r2SCAN+D3(BJ) predicts that AlInSe3 (space group #12) has a volume of 26.5 Å³/atom.
GGA-PBEsol gives wurtzite AlP (space group #186) (-1% isotropic strain within the (0001) plane) a volume of 20.1 Å³/atom.